DFT results

With DFT-PBEsol, we obtain for (111)-oriented germanium with a mixed monolayer (⅓ H, ⅔ CH3) under an applied strain of +2.5% a grafting energy E_graft of 0.304 eV per site.

Calculations on rhombohedral Na3Sc2(PO4)3 (R32, #155) with DFT-r2SCAN yield a D_calc of 2.76 g cm⁻³, an E_compound − E_competing phases of 58 meV/atom and a cohesive energy of 5.60 eV/atom. In experiments on Na3Sc2(PO4)3 (monoclinic), the density is 2.81 g/cm³.

With optB86b-vdW, we obtain for LiCl (P4/nmm) a net spin moment of 0.0 Bohr magnetons per atom.

With DFT-PBEsol, we obtain for CaBiO2Br (Cmmm) a net spin moment of 0.0 Bohr magnetons per atom.

Calculations on CoTaS4 (P21/m) with r²SCAN+rVV10 yield an average volume per atom of 18 A^3/atom.

Calculations on orthorhombic HgCd2F6 (Immm, #71) with r²SCAN+rVV10 yield an energy separation to the next band at the valence band maximum of 0.18 eV, a smallest vertical gap to the next band up among states near the conduction band edge of 4.13 eV, a closest approach in energy of the top valence band to the next lower band around the VBM of 0.07 eV, an energy separation between the CBM and the opposite-spin conduction band edge of 0.00 eV and a depth of the highest opposite-spin valence state below the valence band maximum of 0.00 eV.

With DFT-r2SCAN, we obtain for monoclinic NdTb2Ni2 (C2/m, #12) a D_calc of 8.28 g cm⁻³, an E_compound − E_competing phases of 41 meV/atom and a DOS at the Fermi level of 0.77 per eV per atom.

With BEEF-vdW, on RPBE's structures, we obtain for the (111) surface plane of cubic MgPtBi (F-43m, #216) an adsorption energy ΔE_H calculated with the BEEF-vdW functional of -0.17 eV, a CH3 adsorption energy (BEEF-vdW) of 0.84 eV and a BEEF-vdW adsorption energy of H relative to that of CH3 of -1.01 eV.

Calculations on P- and S-doped ZnTe (N_P = 10^18.8 cm⁻³, N_S = 10^17.5 cm⁻³, T_growth = 1000 °C, anion share = 0.1) with VASP (PBEsol with hybrid band edges) (remark: in holes, at the solubility limit) yield a doping limit in cm⁻³ (log10) of 19.42.

With r²SCAN+rVV10, we obtain for BaIr2P2 (I4/mmm) a net spin moment of 0.0 Bohr magnetons per atom.

Calculations on the (011) surface plane of orthorhombic IrGe (Pnma, #62) with learned potential, on a structure that it relaxed and DFT didn't yield an adsorption energy of atomic hydrogen with the structure optimized and evaluated by a machine-learning potential of -0.49 eV, an adsorption energy of atomic oxygen with the structure optimized and evaluated by a machine-learning potential of 1.42 eV and a ΔE_ads(H*) − ΔE_ads(O*) (MLFF energies, MLFF-optimised structures) of -1.91 eV.

Calculations on orthorhombic KNaMoO4 (Cmcm, #63) with G0W0 with spin-orbit coupling yield a calculated bandgap energy of 7.8 eV.